First-principles data

At the transition-state theory on r²SCAN+rVV10 level, MoCl5 adsorbed on a full inhibitor layer of 1,3-dimethylimidazol-2-ylidene (bound by IMe → C5H7N2* + ½ H2; 2.6 per nm²), less one molecule per cell, on bare Mo(110) surface (supercell area of 1.54 nm²) (remark: not checked against measurements; with estimated vibrations) shows an Arrhenius parameter Ea of molecular desorption at 400 °C of 5.65 eV, a base-10 logarithm of the Arrhenius A factor for non-dissociative desorption in s⁻¹ at 400 °C of 18.1, a log10[k_des,mol (s⁻¹)] at 250 °C of -36.4, a log10[k_des,mol (s⁻¹)] at 400 °C of -24.2 and a log10[k_des,mol (s⁻¹)] at 550 °C of -16.5. According to transition-state theory on optB88-vdW//r²SCAN+rVV10, bis(acetylacetonato)dicarbonylruthenium adsorbed on a-Ta₂O₅ (4.7 OH/nm²) (supercell area of 1.27 nm²) (remark: not checked against measurements; crowded by its periodic images; one patch of a glass that a learned potential made; the slab has a lower form) has an Arrhenius parameter Ea of molecular desorption at 250 °C of 1.82 eV, a log10[k_des,mol (s⁻¹)] at 150 °C of -0.4, a log10[k_des,mol (s⁻¹)] at 250 °C of 3.7, a log10[k_des,mol (s⁻¹)] at 350 °C of 6.6 and a log10[k_des,mol (s⁻¹)] at 450 °C of 8.6. At the r²SCAN+rVV10 level, one Ti atom on free-standing graphene with a four-atom vacancy (one C plus its three nearest neighbours removed) whose 6 rim atoms each carry one H (remark: this method missed its lab check) shows a maximum binding energy over all sites, relative to the free atom (positive = bound) of 2.69 eV, an ETS (through-sheet penetration, free atom = 0) of -2.50 eV, an energy change on moving one Ti atom from the bulk to its most stable site of 2.19 eV, a transition-state energy for passing through the sheet, relative to bulk Ti of 2.37 eV, a ΔE_min (ref. adatom on pristine sheet) of -1.19 eV and an energy change from an adatom on the pristine sheet to the transition state for crossing the sheet of -1.00 eV. At the HSE06 on r²SCAN+rVV10 geometries level, non-polar orthorhombic (Pbcn) HfO2 with Sc on 6.25% of the cation sites, compensating vacancies on 1.56% of the O sites and uncompensated vacancies on 3.12% of the O sites (no applied stress, one SQS realization with cell contents Hf₃₀Sc₂O₆₁) (remark: not checked against measurements) shows an energy of the highest filled state with respect to the polar Pca2_1 phase's, with the anions as the alignment reference of -0.11 eV and a lowest unoccupied level relative to that of the polar Pca21 phase, aligned at the anions of -0.17 eV. At the r²SCAN + spin-orbit coupling + Boltzmann transport level, Al8Mo3 (C2/m) (remark: the same calculation in r2SCAN missed its lab check; it has a gap in HSE06, so may be no metal) shows an intrinsic (phonon) resistivity ρxx along a at 373 K of 213 micro-ohm cm, a yy component of the phonon-limited resistivity tensor at T = 373 K, b direction of 446 micro-ohm cm, a phonon-limited resistivity at 373 K, zz component of 209 micro-ohm cm, an electron–phonon-limited resistivity ρxz(373 K) of -51.4 micro-ohm cm and an orientationally averaged phonon-limited resistivity at 373 K of 244 micro-ohm cm. At the r²SCAN+rVV10 level, isolated silver atom on a free-standing hexagonal BN monolayer with a single nitrogen vacancy (initial adsorption site, atom arriving from below) (remark: this method missed its lab check) shows a signed height from the midplane of the layer, positive above of -2.08 Å. According to B2GP-PLYP-D3(BJ)//ωB97X-D3(BJ), the gas-phase dissociative electron attachment e⁻ + Si(nBu)Cl2 → SiCl2 + nBu⁻ (remark: not checked against measurements) has a 0 K thermochemical limit for the reaction of 2.07 eV. At the PBE0-D3(BJ)//ωB97X-D3(BJ) level, the HCO⁻ + OH channel of dissociative attachment to HCOOH in the gas phase (parent molecule: formic acid) (remark: not checked against measurements) shows a 0 K thermochemical limit for the reaction of 4.40 eV. At the DFT (r2SCAN) level, Ga2O3 (C2/m) (β-gallia-type structure, axes b < c < a, β = 104°, in shear on (100) along [001], other stresses relaxed) (remark: this method missed its lab check) shows an ideal shear strength (first maximum of the true stress) of 16.4 GPa and a τ_ideal/G of 0.193. According to harmonic transition-state theory on optB88-vdW//rev-vdW-DF2, the reaction Rh(acac)3* → Rh(acac)2* + acac* on Rh(111) precovered with 3.8 NH per nm² (1.57 nm² cell, acac: acetylacetonate) (remark: the same calculation in rev-vdW-DF2 missed its lab check on clean surfaces' barriers; any barrier to entering the layer is left out; only an estimate, as no saddle converged; may be too fast, as any rise to the separated fragments isn't counted) has a log10 γ (reaction probability per gas-phase collision with the surface, no blocking by the layer, 300 °C) of -6.4. According to DFT (r2SCAN), N on O's site in Cu2O (Pn-3m) (charge -1, Td symmetry, atom: the defect's N, with 4 Cu as neighbours) has a highest single-atom vibrational wavenumber with all other atoms frozen of 649 1/cm, an Einstein wavenumber along the intermediate principal axis (all other atoms fixed) of 648 1/cm and an Einstein-oscillator wavenumber ν̃_E for one atom vibrating along its axis of smallest force constant in an otherwise rigid lattice of 647 1/cm. At the LAK on r²SCAN geometries level, an O atom (bonded to 1 In, 1 Ga and 1 Zn; 2.97 Å from the defect) at an O vacancy holding one H (charge +1; as H on metal; the missing O was bonded to 1 In and 2 Zn; nearest metals In at 1.9 Å, Zn at 2.2 Å, Zn at 2.3 Å, Zn at 3.3 Å and In at 4.1 Å) in low-density non-crystalline InGaZnO₄ (mass density 5.24 g/cm³) (remark: such values missed their lab check; a learned potential made the glass; includes a lasting rearrangement of the glass) shows an oxygen-17 quadrupolar coupling C_Q of -4.75 MHz. At the hybrid DFT (HSE06) level, Ca3Ag2Al7 (R-3m) (r2SCAN structure) shows a ballistic conductance per unit area across the (0001) plane of 0.318 ×10¹⁵ S/m², a ballistic conductance per unit area across the (101̄0) plane of 0.518 ×10¹⁵ S/m², a ballistic conductance per unit area across the (112̄0) plane of 0.534 ×10¹⁵ S/m² and a ballistic conductance per unit area across the (101̄1) plane of 0.514 ×10¹⁵ S/m². According to r²SCAN+rVV10 on r²SCAN geometries, the recoil ejection of F from the surface of Cl-terminated Si(100)-(2×1) (initially one Cl per dimer atom) with 1.7 Cl atoms per nm² replaced by F (outward normal impulse on the fluorine atom, bound to 1 surface silicon atom and recessed 0.44 Å from the highest atom, 1.18 nm² simulation cell at 0 K) (remark: the same calculation in r2SCAN missed its lab check on differences between elements' cohesive energies) has a neutral F removal energy at frozen geometry of 5.80 eV. According to r²SCAN+rVV10//rev-vdW-DF2, the reaction AlH(hfac)* → Al(hfac)* + H* on Al-terminated θ-CuAl2(001) (hfac: hexafluoroacetylacetonate) (remark: the same calculation in rev-vdW-DF2 missed its lab check; the saddle has no imaginary mode on a rigid slab) has an ETS − EIS, with the adsorbed reactant as initial state of 1.17 eV. According to DFT-PBEsol, the band of the symmetric Mo-O stretch of O bonded to In and Mo (mixed with the skeletal bend at In bonded to six O; one mode per cell) at the reacting site after the step O-H* + MoO2Cl2 → O-MoO2Cl* + HCl on hydroxylated bixbyite In2O3(111), with 3.4 bridging OH per nm² (1.8 nm² cell) (remark: not checked against measurements; noisy force constants; the product may have lower forms; rough, from few k-points) has an infrared intensity per cell, sum of the two in-plane polarizations of 14 km/mol. At the HISS level, regular network O atom close to the interface of amorphous Al₂O₃ on amorphous InGaZnO₄ (0.4 Å into the amorphous Al2O3 from interface 2, total charge +1, reaction: O-H → H on another O, sought towards the channel's middle) (remark: one path at one site in one model; not checked against measurements) shows an activation energy of the reverse reaction of 0.95 eV. At the transition-state theory on r²SCAN+rVV10 (no better than guessing on published processes) level, the initial uptake of bis(ethylcyclopentadienyl)ruthenium after the inhibitor diethyl sulfide (100 Pa; a layer with a one-molecule gap in each cell wherever it stays) on bare Cu(111) surface versus a methylated amorphous SiO₂ surface used to model SiOCH, with 2.8 Si-CH₃ and 1.4 OH per nm² (at 10 Pa precursor) (remark: this method missed its lab check on sticking probabilities; first steps on ideal surfaces, not a film's selectivity; one patch of a glass that a learned potential made; the slab may have a lower form; this approach missed its lab check on selectivity; uptake on Cu(111) is rough; uptake on SiOCH may be too high) shows a log10 of the uptake rate ratio of Cu(111) to SiOCH at 250 °C of 12.6 and a log10 of the uptake rate ratio of Cu(111) to SiOCH at 350 °C of 12.6. At the ωB97X-D3(BJ) level, gaseous FeOBr (name: bromooxoiron) shows a vibrational zero-point energy of 0.085 eV. According to RPBE + transition-state theory with r²SCAN vibrations, W5Si3 (I4/mcm) (0.2 at.% excess W) (remark: the same calculation in r2SCAN missed its lab check on diffusion in compounds; leaves out a mechanism that could be faster; a lower path may exist) has an Arrhenius activation energy of the basal-plane mass-transport diffusion coefficient of Si (not the tracer coefficient) at 300 °C of 5.23 eV, a log10 D of Si (D in cm²/s, net transport, not tracer) at 100 °C, perpendicular to the c axis of -73.2, a log10 D of Si (D in cm²/s, net transport, not tracer) at 300 °C, perpendicular to the c axis of -48.6 and a log10 D of Si (D in cm²/s, net transport, not tracer) at 400 °C, perpendicular to the c axis of -41.8. According to rev-vdW-DF2, a 5-layer stack of InSe in AbbA CaaC AbbA CaaC AbbA stacking (atomic planes listed from the bottom, A/B/C for anions and a/b/c for cations) (remark: not checked against measurements) has an atom-averaged electrostatic potential of layer 2 minus that of layer 1 (counting from the bottom) of 31.8 mV, an atom-averaged electrostatic potential of layer 3 minus that of layer 2 (counting from the bottom) of -9.2 mV, an atom-averaged electrostatic potential of layer 4 minus that of layer 3 (counting from the bottom) of 9.2 mV and an atom-averaged electrostatic potential of layer 5 minus that of layer 4 (counting from the bottom) of -31.8 mV. According to rev-vdW-DF2, SiClI3 adsorbed on Ni-terminated δ-Ni2Si(100) (axes b < a < c) (remark: some starts fell apart, so it may be short-lived) has an adsorption-induced change in zero-point energy of 0.01 eV, an adsorbate net charge from Bader charge analysis of 0.05 e, a ΔΦ_ads at an area of 1.05 nm² per adsorbate of -0.44 eV and a highest harmonic vibrational frequency of the adsorbate of 521 1/cm. At the RPBE//rev-vdW-DF2 level, SiH3SiH adsorbed on Si-terminated TiSi(210) (axes b < c < a) (remark: the same calculation in rev-vdW-DF2 missed its lab check) shows an E_f (vs. SiH₄(g), H₂(g)) of -0.36 eV. According to ωB97M-V/SMD//B3LYP-D4, Si–N bond cleavage by F⁻ in the silicon nitride cluster model Si(OH)₃-NHSiH₃ in aqueous solution (3 extra explicit H2O, [etchant] = 1 M, associative pathway) (remark: this method missed its lab check) has an Eel(reactant complex) − Eel(separated reactants) of -59.2 kJ mol⁻¹, an electronic energy of the first transition state (Si-F bond formation) relative to the separated reactants of -41.9 kJ mol⁻¹, an electronic energy change from the separated reactants to the first intermediate (adduct) of -56.6 kJ mol⁻¹, an electronic energy of the hydrogen-transfer transition state (TS2) referenced to the infinitely separated reactants of -12.9 kJ mol⁻¹, an electronic energy of the second intermediate (adduct) relative to the isolated reactants of -23.7 kJ mol⁻¹ and an electronic energy of the third transition state (hydrogen transfer) with respect to the separated reactants of -14.8 kJ mol⁻¹.